{"formula": "Cu2CoSnS4 (copper cobalt tin sulphide)", "sg": "No. 121", "xc": "WC", "remark": "not the ground state; doubtful: it includes the strain energy of another functional's geometry", "formation energy from the elements [eV/atom]": -0.35}
{"formula": "AcLaTl2Te3Se", "sg": "No. 12", "xc": "PET-OMat-S (machine-learned potential)", "volume per atom [Å³/atom]": 38.6}
{"formula": "PdSiS", "sg": "No. 29", "xc": "DFT-r2SCAN", "K0 [GPa]": 126}
{"formula": "MgZnS2", "sg": "P-4m2", "case": "+1.5% biaxial strain in the (001) plane", "xc": "DFT-PBEsol", "lowest zone-centre optic mode frequency (negative when imaginary) [cm^-1]": 96.05, "mean electronic dielectric constant ε∞": 5.028, "zero-frequency electronic refractive index (directional average)": 2.242, "birefringence (ne − no)": -0.050}
{"formula": "ScPt2Cd", "sg": "No. 123", "xc": "DFT-r2SCAN", "mean density of states in a window of roughly ±0.2 eV centred on EF [states/eV per atom]": 0.269, "average vF [10⁵ m/s]": 7.864, "G_Hill [GPa]": 50.03, "Hill-averaged Young's modulus [GPa]": 135.3, "C11 [GPa]": 186.8, "C12 [GPa]": 158.0}
{"formula": "TiFeSb", "sg": "P63mc", "xc": "DFT-PBEsol", "calculated Eg [eV]": 0.00}
{"formula": "ordered In0.5Al0.5Cl3", "sg": "No. 5", "case": "+1.5% uniaxial strain along [100]", "xc": "HSE06+D3", "calculated Eg [eV]": 5.25}
{"formula": "Ta3Ru4Cu", "sg": "No. 47", "case": "-2% uniaxial strain along [001]", "xc": "MACE-MPA-0 (machine-learned potential)", "E_strain [meV per atom]": 4.790, "applied uniaxial stress (σ > 0 for tension) [GPa]": -5.043}